Computed values

Task: estimate the PBE result for orthorhombic MoSnO4 (Cmmm, #65).
Answer: calculated energy gap 0.00 eV

Q: What does PBEsol give for Sn3Ge3Si2 (P3m1)?
A: The elastic stiffness constant C33 is 129.6 GPa and the elastic stiffness constant C44 is 29.96 GPa.